Task: estimate the DFT-PBEsol result for the band of the rock of CH3 bonded to Si (the higher in wavenumber of 2 such; 2 modes per cell) at the reacting site after the step SiMe2(NMe2)2 → SiMe2(NMe2)* + NMe2* on clean (0001) face of α-phase Al2O3 (1.4 nm² cell) (remark: not checked against measurements; other bonds also changed, which the equation doesn't show; the product may have lower forms).
Answer: absolute IR intensity A per cell (E-field perpendicular to the surface) 77 km/mol

Task: estimate the DFT-PBEsol result for the band of the O-H stretch of hydrogen-bonded OH bonded to two Hf (one mode per cell) at the reacting site after the step OH* + MeSO3H → O3SMe* + H2O on hydroxylated monoclinic HfO2(-111) slab carrying 2.3 bridging and 2.3 terminal OH groups per square nanometer (1.3 nm² cell) (remark: not checked against measurements; the product may have lower forms; rough, from few k-points).
Answer: IR band intensity per simulation cell (sum over both field directions parallel to the surface) 390 km/mol